Simulation summary

Diffusion of interstitial fluorine in palladium (Pd) (#225) was studied in PBEsol + harmonic transition-state theory on rescaled r2SCAN geometries and vibrations (remark: not checked against measurements; run without spin, though r2SCAN would give the crystal moments; most of the impurity would be trapped at vacancies, so a measured diffusivity would be lower), where its log₁₀ D (D in m²/s) at 100 °C equals -10.5, its log₁₀ D (D in m²/s) at 400 °C equals -8.5, its log₁₀ D (D in m²/s) at 800 °C equals -7.6, its effective activation energy of diffusivity, −kB d(ln D)/d(1/T), at 400 °C equals 0.33 eV and its base-10 logarithm of the Arrhenius prefactor for diffusion in m²/s at 400 °C equals -6.0.
Within DFT-HSE06, the complex formed by a lithium substitutional on magnesium and a sodium substitutional on magnesium (Li_Mg–Na_Mg) in rocksalt magnesium oxide (charge 0, spin 1, about C2v symmetry, nucleus: O with 4 Mg at 2.03 to 2.15 Å and 1 Na at 2.27 Å, with the most spin, mean of 2 alike) (remark: HSE06, which gave the structure, may spread the hole too far) is found to have an oxygen-17 hyperfine interaction tensor eigenvalue closest to zero of 37.4 MHz, an intermediate-magnitude principal value of the ¹⁷O hyperfine tensor of 37.5 MHz, a ¹⁷O A-tensor eigenvalue of largest magnitude of -126 MHz and a core-polarisation term of the isotropic ¹⁷O HFCC of 45.6 MHz.
Within r2SCAN on HSE06 geometries, S on As's site next to interstitial H in zinc-blende GaAs (F-43m) (charge +1, spin 1/2, about C3v symmetry, nucleus: As with 4 Ga at 2.44 to 2.45 Å, 8.52 Å from the atom with the most spin, mean of 3 alike) (remark: this charge is never the stable one) is found to have a Voronoi atomic spin population ρ of 0.015 electrons.
Within r2SCAN+rVV10, the reaction Si-O + HBr → Si-Br + H-O of one molecule with one Si-O bond in a-SiOC (9 at.% C, H-free, Si42C10O64 supercell) (bare-glass geometry at one representative 1.66 Å bond, attacked Si (3 O, 1 C), leaving O (2 Si, 129° to the bond)) (remark: the glass is a bond-switching model) is found to have a net charge on the attacked Si by Bader partitioning of 3.14 e and a Bader charge q(O) of the leaving atom of -1.63 e.
The band of the C-C stretch of CH bonded to two C and Ru (mixed with the bend of CH bonded to two C and Ru; the higher in wavenumber of 2 such; one mode per cell) at the reacting site before the step C5H5* + H* → CpH (earlier: CpH dissociates at a bond to H) on bare (0001)-oriented Ru (in-plane cell area of 1.0 nm²) was studied in r2SCAN+rVV10, where its mean length of the bonds involved in the stretch equals 1.451 Å, its interatomic force constant along the bond axis, from the Cartesian Hessian equals 23.6 eV/Å² and its relative weight of the specified vibration in the band equals 50 %.
Within rev-vdW-DF2, atomic H on the (110) facet of NiAl terminated by both Al and Ni, precovered with 7.5 CH3 per square nanometre (in-plane cell area 0.94 nm²) (remark: the layer rearranges into a lower form than its reference) is found to have a Bader net charge Q_ads of -0.41 e, a change in work function due to adsorption of -0.03 eV and a highest harmonic vibrational frequency of the adsorbate of 1140 cm^-1.
Within optB86b-vdW on r2SCAN geometries, a silicon substitutional on aluminum (Si_Al) in AlOs (#221) (chemical-potential range limited by precipitation of the pure elements or by vacancies forming spontaneously, without other compounds as competing phases) (remark: not checked against measurements) is found to have a dissolution energy of Si from bulk Si (Os-rich) of -0.94 eV and a dissolution energy of Si from bulk Si (Al-rich) of -0.20 eV.
Within r2SCAN+rVV10, an unsupported 5-cation-layer HfO2 (010) slab cleaved from the monoclinic P21/c phase (without adsorbed species) (remark: not checked against measurements) is found to have an average bond length in cation layer 1 from the surface (averaged over both surfaces) of 2.078 Å, an average bond length in cation layer 2 from the surface (averaged over both surfaces) of 2.125 Å and an average bond length in cation layer 3 from the surface (averaged over both surfaces) of 2.120 Å.
Within PBE0-D3(BJ)//ωB97X-D3(BJ), the gas-phase reaction of Al(N(CH3)2)3 with NH2 to form Al(CH3NCH2)(N(CH3)2)2 and NH3 is found to have a molar reaction enthalpy ΔrH at T = 298 K of -70.6 kJ mol⁻¹.
Within DFT-HSE06, the complex formed by a carbon substitutional on boron and a silicon substitutional on boron (C_B–Si_B) in c-boron nitride (charge +1, spin 1/2, about Cs symmetry, nucleus: Si with 4 N at 1.63 to 1.69 Å, part of the defect, 2.84 Å from the atom with the most spin) (remark: this charge is never the stable one; the isotropic part lacks core polarization) is found to have a ²⁹Si A-tensor principal component of least magnitude of 5.96 MHz, a ²⁹Si A-tensor principal component of second-largest magnitude of 6.28 MHz and a ²⁹Si HF tensor principal value Aii (largest in magnitude) of 7.81 MHz.
The band of the antisymmetric C-H stretch of CH3 bonded to O (2 modes per cell) at the reacting site after the step O-H* + Hf(MeCp)2Me(OMe) → O-Hf(MeCp)Me(OMe)* + MeCpH on α-cristobalite SiO2(101) surface with 4.9 single silanol groups per nm² (in-plane cell area of 1.6 nm²) was studied in r2SCAN+rVV10 (remark: not checked against measurements; the product may have lower forms), where its IR intensity per cell with the field normal to the surface equals 17 km/mol.
An In atom (bonded to 6 O; 3.75 Å from the defect) at an O vacancy with one H 3.4 Å away (charge -1; as H on metal; the missing O was bonded to 3 In and 1 Zn; the metals nearest to the vacant site are Ga at 1.6 Å, In at 1.7 Å, In at 2.4 Å, Zn at 3.0 Å and In at 3.6 Å) in In-Ga-Zn oxide (amorphous, 2:1:1 metal atomic ratio) was studied in DFT-r2SCAN (remark: such values missed their lab check, which had only other elements; a learned potential made the glass; metals trap two of the electrons, and in HSE06 such forms are almost never as stable as charge +1; the sign means little, as η is near 1), where its C_Q (e²qQ/h) of ¹¹⁵In equals 141 MHz and its electric-field-gradient (EFG) asymmetry η equals 0.93.